crystal & space group & system & method & remark & result & measured \\
\hline
Ta5VSn6 & C2/m & - & PET-MAD-S 1.6 (machine-learned potential) & - & volume 22 Å³ per atom & - \\
PbIn2Br6 & R3 & - & LDA & - & elastic constant C13 5.92 GPa; elastic constant C33 22.35 GPa; elastic constant C44 5.39 GPa; Poisson's ratio (Hill average) 0.291 & - \\
Ag2Mg2Ca & I4/mmm & biaxial ε_∥ = -1%, (100) plane & GGA-PBEsol & doubtful: the k-mesh, or the interpolation on it, may be too coarse & energy relative to the unstrained cell 1.058 meV/atom; mean in-plane stress, positive in tension -0.622 GPa & - \\
Al3PdTi2 & R-3m & lattice fixed to that of Zr2PdAl3 & r²SCAN & - & net magnetic moment 0.4 μB per atom & - \\
gamma-H4NBr & - & under uniaxial strain of +1.5% in the [100] direction & PBEsol+D3 & without LO-TO splitting & highest zone-center phonon frequency 3088 cm⁻¹ & unstrained H4NBr (phase II, disordered cubic (CsCl type), P-43m): highest zone-centre phonon 3135 cm⁻¹ (single crystal, 300 K, F2 N-H stretch (nu3), highest Raman-active fundamental, Raman scattering) \\
Ge5C3 & Cm & - & r²SCAN & - & lattice constant a 10.99 Å; lattice constant b 3.409 Å; lattice constant c 6.225 Å; density 5.736 g/cm³; mean distance to the nearest neighbour 1.912 Å; β of the conventional cell 97.88 ° & - \\
NiSn4 & Fmmm & - & PET-OMat-S (machine-learned potential) & - & volume 25 Å³ per atom & - \\
Pb2MnSc3 & P-3m1 & - & r²SCAN & - & bulk modulus 69 GPa & - \\
BiSeO & I4/mmm & P = 4 GPa & r²SCAN & without LO-TO splitting & highest zone-center phonon frequency 416 cm⁻¹ & - \\
RbSiH2 & C2 & biaxial ε_∥ = +2%, (100) plane & r2SCAN+D3(BJ)-ATM & - & lowest optical phonon at the zone centre (negative if imaginary) 57.11 cm⁻¹; mean electronic relative permittivity 3.198; long-wavelength refractive index (mean over directions) 1.788 & - \\
NiAs-type barium monoxide & - & - & rigid-ion Morse (force field) & - & volume 21 Å³ per atom & - \\
Zr6Al2P & P-62m & - & PET-MAD-S 1.6 (machine-learned potential) & - & elastic constant C44 51.81 GPa; Poisson's ratio (Hill average) 0.308; longitudinal speed of sound in a polycrystal 5.322 km/s; transverse speed of sound in a polycrystal 2.805 km/s; elastic Debye temperature 341.0 K & - \\
Li2KAsS4 & I-42m & - & HSE & - & formation energy -1.0 eV per atom & - \\
BiSbTe2Cl2 & Pm & - & RS-DDH & - & theoretical smallest direct gap 1.798 eV & - \\
IrRu3Sc2 & R-3m & - & WC & - & theoretical band gap 0.0 eV & - \\
Ti6CSb2 & P-62m & - & SevenNet-l3i5 (machine-learned potential) & - & elastic constant C44 82.87 GPa; Poisson's ratio (Hill average) 0.335; longitudinal speed of sound in a polycrystal 5.844 km/s; transverse speed of sound in a polycrystal 2.908 km/s; elastic Debye temperature 383.0 K & - \\
GaBiSO6 & P312 & - & RS-DDH & - & theoretical band gap 4.1 eV & - \\
NaIn2GaI4 & P2/m & +0.75% uniaxial strain along [001] & TM & doubtful: the differences between the cells may be largely numerical noise or rounding & energy relative to the unstrained cell 0.100 meV/atom; uniaxial stress, positive in tension 0.110 GPa & - \\
HfSnO4 & Pmn21 & - & PET-OMAD-S (machine-learned potential) & - & volume 10 Å³ per atom & - \\
ZnAuZrMg & F-43m & lattice fixed to that of MgZrAuAg & WC & - & density of states within about 0.2 eV of the Fermi level 0.427 states/eV per atom; mean Fermi velocity 5.544 10⁵ m/s & - \\
ZrSnS2Te2 & P3m1 & +1.5% uniaxial strain along [11-20], other dimensions held & rVV10 & - & mean distance to the nearest neighbour 2.743 Å; shortest distance from Sn to its first shell of neighbours 2.678 Å; longest distance from Sn to its first shell of neighbours 2.980 Å & - \\
BaLu2ZnSe5 & I4/mcm & - & HISS & - & theoretical smallest direct gap 1.772 eV & - \\
NbZrAs & P4/nmm & - & GGA-PBEsol & - & lowest optical phonon at the zone centre (negative if imaginary) 106.6 cm⁻¹ & - \\
PNO2F6 & C2/m & at 1 GPa & LDA & - & theoretical band gap 3.9 eV & - \\